First-principles data

La2RuZnC (P4/mmm)
functional: DFT (r2SCAN)
average volume per atom: 22.2 Å^3/atom

CsSrMoF6 (Imma)
functional: r2SCAN+U
average volume per atom: 18.8 Å^3/atom

orthorhombic Al9 La2 Rh3 (Cmcm, orthorhombic)
functional: DFT (r2SCAN)
average volume per atom: 17.5 Å^3/atom

cubic Cd1 Ni4 Tb1 (F-43m, cubic)
functional: DFT (r2SCAN)
average volume per atom: 14.1 Å^3/atom

rhombohedral Au4 In1 Zn2 (R-3m, rhombohedral)
functional: DFT (r2SCAN)
average volume per atom: 18.2 Å^3/atom

orthorhombic B2 Co1 Fe1 (Pmn2<sub>1</sub>, orthorhombic)
functional: DFT (r2SCAN)
average volume per atom: 7.8 Å^3/atom

Na3RhTi2S6 (C2/m)
functional: DFT (r2SCAN)
average volume per atom: 18.1 Å^3/atom

Sr2Cu2Sn (Immm)
functional: DFT (r2SCAN)
average volume per atom: 24.9 Å^3/atom